DFT results

crystal; symmetry; functional; result
IrK2F6; P-3m1; r²SCAN; "electron density of states mass 18 m_e; effective density of conduction states at 300 K 1.9e+21 per cm³; distance to the next conduction band of its spin 2.63 eV; hole mass 17 m_e; hole density of states mass 17 m_e; effective density of valence states at 300 K 1.8e+21 per cm³"
MoMg3O6; R3; r²SCAN; "electron density of states mass 6.4 m_e; effective density of conduction states at 300 K 4.1e+20 per cm³; distance to the next conduction band 0.18 eV; hole mass 3.6 m_e; hole density of states mass 5.2 m_e; effective density of valence states at 300 K 3e+20 per cm³"